crystal, symmetry, method, remark, bulk modulus B [GPa]
calcium scandium antimonide CaScSb, P4/nmm, HSE, -, 52
HgBiP, R3m, r²SCAN, doubtful: it relaxed to a cell whose proportions differ from the given one's by over 8%, 19
intermetallic TiFeCo3Au, R3m, MACE-MPA-0 (machine-learned potential), -, 193
CaSc2In3, P4/mmm, PET-MAD-S 1.6 (machine-learned potential), -, 54
Mg3Au4Zn, P4/mmm, PET-MAD-S 1.6 (machine-learned potential), -, 81
ordered In0.5Ga0.5VAs2, Amm2, MACE-MPA-0 (machine-learned potential), -, 30
calcium aluminum oxide Ca3AlO, Pm-3m, HSE, -, 53
calcium rhodium gallium germanide CaRh3GaGe, P-6m2, PET-MAD-S 1.6 (machine-learned potential), -, 139
ordered MgS0.5Se0.25Te0.25, Amm2, GGA-PBEsol, -, 48
Ba2PdH4, I4/mmm, GGA-PBEsol, -, 34
SrPtSn2Si, I4mm, r²SCAN, -, 78
LaPtBN, P4/nmm, GGA-PBEsol, -, 185